Calculated properties

crystal, space group, system, functional, surface energy [J/m²]
Sn2Ni2Th(104) slab, P4/nmm, without spin polarization, r2SCAN, 1.3
Pd13Fe3(001) slab, P4/mmm, -, r2SCAN, 1.7
Rb2O2(031) slab, Immm, -, r2SCAN, 0.3
Pb4NaSe5(103) slab, Immm, -, r2SCAN+rVV10, 0.4
GdTlNa2Cl6(100) slab, P21, -, r2SCAN, 0.2
Zn2SiS4(100) slab, I-42m, -, r2SCAN, 0.5
Cs2AsCl5(112) slab, I4mm, -, r2SCAN+rVV10, 0.2
Al12Fe7(10-1) slab, P-1, -, r2SCAN, 1.7